DFT results

crystal	space group	case	theory	remark	result
hexagonal Mg4Pt2GaPb	P-6m2	-	PBEsol	doubtful: two programs disagree under PBEsol	index of refraction n for 193 nm light 0.965
tetragonal CuCoSe2	P-4m2	-	HSE06	not the ground state; doubtful: it includes the strain energy of another functional's geometry	formation energy from the elements -0.3 eV per atom
monoclinic Pd4PtSe	C2/m	constrained to the Pd4PtTe lattice	AM05	-	mean density of states in a window of roughly ±0.2 eV centred on EF 1.193 states/eV per atom
rhombohedral Ta2W3	R-3m	uniaxial strain ∥ [0001]: -3%	EAM (force field)	-	strain-induced change in total energy 16.93 meV/atom; uniaxial normal stress (compression negative) -11.33 GPa
orthorhombic LaYAl2O6	Imm2	-	PBE0@PBE	-	calculated lowest direct band-gap energy E_dir 6.803 eV
rhombohedral TaNb2WC4	R3m	-	r2SCAN+rVV10	-	V/N 11 Å^3/atom
CGeSi3	Imm2	-	PET-OMat-S (machine-learned potential)	-	Debye temperature from elastic constants 603.8 K
monoclinic Si2HCl5	P2_1/c	-	HSE06+D3	-	shortest Cl–neighbor distance in the first coordination shell 2.030 Å; longest Cl–neighbour distance in the first coordination sphere 2.038 Å